LaAu$_{2}$Si$_{2}$ (space group I4/mmm, #139), $\mathrm{Li_{Au}}$ defect, 1 in 10 by WC → average DOS within approximately ±0.4 eV of the Fermi level 0.276 states/eV per atom
ordered W$_{0.5}$Mo$_{0.5}$Al$_{5}$ (space group P312, #149), neutral $\mathrm{V_{Al}}$ defect (site 5 of 5), 36-atom cell by SCAN → average DOS within approximately ±0.4 eV of the Fermi level 0.264 states/eV per atom
NbN (space group Fm-3m) by GGA-PBE → average DOS within approximately ±0.4 eV of the Fermi level 0.445 states/eV per atom
CuHfZr (space group C2/m) by GGA-PBEsol → average DOS within approximately ±0.4 eV of the Fermi level 0.988 states/eV per atom, alloy formation enthalpy from the C2/m parent compounds CuZr$_{2}$ and CuHf$_{2}$ 5.220 meV/atom
Ta$_{4}$Co$_{2}$N (space group Fd$\bar{3}$m, #227) by GGA-PBE → average DOS within approximately ±0.4 eV of the Fermi level 0.926 states/eV per atom, spin polarization near the Fermi level -13.51 %, maximum local spin moment 0.832 μ_B
TaWO$_{4}$ (space group Cmmm, #65), $\mathrm{N_{O}}$ defect (next to 2 Ta and 1 W), 1 in 16 by r²SCAN → average DOS within approximately ±0.4 eV of the Fermi level 0.424 states/eV per atom
HfZrTi$_{2}$Si$_{4}$ (space group Pm, #6) by PBE+SOC → average DOS within approximately ±0.4 eV of the Fermi level 0.373 states/eV per atom
Ge$_{4}$Si$_{3}$C$_{3}$ (space group Cm, #8) by DFT-LDA → average DOS within approximately ±0.4 eV of the Fermi level 0.191 states/eV per atom
Sr2TiRuO6 (space group P4/mmm) by r²SCAN → average DOS within approximately ±0.4 eV of the Fermi level 0.152 states/eV per atom, spin polarization near the Fermi level -60.60 %, maximum local spin moment 1.448 μ_B
body-centered cubic W by r²SCAN → average DOS within approximately ±0.4 eV of the Fermi level 0.429 states/eV per atom, G$_{H}$ 171.8 GPa, Hill Young's modulus E$_{H}$ 437.5 GPa, stiffness matrix element C11 568.5 GPa, stiffness matrix element C12 198.2 GPa, stiffness matrix element C44 163.5 GPa [observed: shear modulus 161 GPa (bcc), Young's modulus 410 GPa (bcc, 293 K), C11 501 GPa (bcc, single crystal, 298 K), C12 205 GPa (single crystal, 293 K), C44 151.4 GPa (bcc, single crystal, 298 K)]
AuAl (space group P21/m), (010) surface, 3.5 Å film by GGA-PBE (remark: doubtful) → average DOS within approximately ±0.4 eV of the Fermi level 0.422 states/eV per atom
gray tin (Sn) by r²SCAN → average DOS within approximately ±0.4 eV of the Fermi level 0.066 states/eV per atom
rock-salt InN (space group Fm-3m) by GGA-PBEsol (remark: doubtful: the average over energy may be far from the value at the Fermi level itself, and can even change the other way) → average DOS within approximately ±0.4 eV of the Fermi level 0.180 states/eV per atom
Li$_{6}$CdTl$_{5}$ (space group P3m1, #156), $\mathrm{Al_{Li}}$ defect (site 6 of 6), 16.7% Al by WC → average DOS within approximately ±0.4 eV of the Fermi level 0.334 states/eV per atom
Mn$_{2}$CoCuSb$_{2}$ (space group R3m, #160), neutral $\mathrm{V_{Mn}}$ defect (4-fold site), 24-atom cell by GGA-PBEsol → average DOS within approximately ±0.4 eV of the Fermi level 0.449 states/eV per atom, spin polarization near the Fermi level 45.24 %, cell spin magnetic moment 25.39 μ_B, maximum local spin moment 3.631 μ_B
KIn$_{2}$Ga$_{2}$ (space group I4/mmm, #139), $\mathrm{Al_{Ga}}$ defect, 25% Al by DFT-LDA → average DOS within approximately ±0.4 eV of the Fermi level 0.317 states/eV per atom
IrAl (space group R$\bar{3}$m, #166) by LAK (remark: doubtful) → average DOS within approximately ±0.4 eV of the Fermi level 0.217 states/eV per atom
TaMo3 (space group R-3m), neutral Ta-on-Mo antisite, 32-atom cell by GGA-PBEsol → average DOS within approximately ±0.4 eV of the Fermi level 0.524 states/eV per atom
TaSnSe$_{4}$ (space group P$\bar{3}$m1, #164), neutral $\mathrm{Cu_{i}}$ defect, 24-atom cell by GGA-PBE → average DOS within approximately ±0.4 eV of the Fermi level 0.377 states/eV per atom, cell spin magnetic moment 0.000 μ_B, maximum local spin moment 0.000 μ_B
Zr$_{3}$CN (space group R3c, #161), $\mathrm{Se_{N}}$ defect, 1 in 6 by r²SCAN → average DOS within approximately ±0.4 eV of the Fermi level 0.562 states/eV per atom
CoAgCu (space group P3m1, #156) by optB86b-vdW (remark: not the ground state) → average DOS within approximately ±0.4 eV of the Fermi level 0.864 states/eV per atom, spin polarization near the Fermi level -62.97 %, maximum local spin moment 1.606 μ_B
TiVMo6N8 (space group P-3m1) by RPBE → average DOS within approximately ±0.4 eV of the Fermi level 0.471 states/eV per atom
VCrAs2 (space group Pmc21, no. 26) by GGA-PBEsol → average DOS within approximately ±0.4 eV of the Fermi level 0.817 states/eV per atom
W2Ti2C3Si (space group P-3m1), Nb substituting for W (3-fold site), 25% Nb by rev-vdW-DF2 → average DOS within approximately ±0.4 eV of the Fermi level 0.386 states/eV per atom